We ran MN12-SX on CsKO8BrCl in R3m and found that its optical absorption threshold at 10 per micron is 7.707 eV, its R(589 nm) is 4.914 %, its real refractive index (589 nm) is 1.570, its absorption index k at 589 nm is 0.000, its real refractive index (193 nm) is 1.737 and its absorption index k at 193 nm is 0.002. We ran LAK on Bi1 Cl6 Cs1 Mg1 in P312 (at 3 GPa) and found that its optical absorption threshold at 10 per micron is 4.770 eV, its R(589 nm) is 9.524 %, its real refractive index (589 nm) is 1.893, its absorption index k at 589 nm is 0.000, its real refractive index (193 nm) is 1.765 and its absorption index k at 193 nm is 1.143. When S1 Sb2 Te2 in P2/m (-2% uniaxial strain along [010]) is calculated with rev-vdW-DF2, the optical absorption threshold at 10 per micron is 0.803 eV, the R(589 nm) is 70.21 %, the real refractive index (589 nm) is 4.299, the absorption index k at 589 nm is 5.444, the real refractive index (193 nm) is 1.284 and the absorption index k at 193 nm is 1.440. We ran HSE06 on ordered Hg₀.₅Zn₀.₅SiO₃ in P3m1 and found that its optical absorption threshold at 10 per micron is 3.763 eV, its R(589 nm) is 12.70 %, its real refractive index (589 nm) is 2.094, its absorption index k at 589 nm is 0.145, its real refractive index (193 nm) is 2.132 and its absorption index k at 193 nm is 0.536. We ran r2SCAN on Cu2 Se4 Si1 Sr1 in I222 and found that its optical absorption threshold at 10 per micron is 2.471 eV, its R(589 nm) is 26.46 %, its real refractive index (589 nm) is 3.111, its absorption index k at 589 nm is 0.150, its real refractive index (193 nm) is 2.273 and its absorption index k at 193 nm is 1.957. We ran HSE06 on Cu1 N1 O1 Th1 in P4/nmm and found that its optical absorption threshold at 10 per micron is 3.297 eV, its R(589 nm) is 25.80 %, its real refractive index (589 nm) is 3.041, its absorption index k at 589 nm is 0.252, its real refractive index (193 nm) is 3.037 and its absorption index k at 193 nm is 1.663. We ran vdW-DF2 on Au1 O7 S2 Ta1 in Cmcm and found that its optical absorption threshold at 10 per micron is 3.595 eV, its R(589 nm) is 15.50 %, its real refractive index (589 nm) is 2.298, its absorption index k at 589 nm is 0.045, its real refractive index (193 nm) is 1.684 and its absorption index k at 193 nm is 0.835. When SbTeBr in P3m1 (on the lattice of SbSeBr) is calculated with HSE06+D3, the optical absorption threshold at 10 per micron is 1.953 eV, the R(589 nm) is 38.69 %, the real refractive index (589 nm) is 4.145, the absorption index k at 589 nm is 0.757, the real refractive index (193 nm) is 0.906 and the absorption index k at 193 nm is 2.156.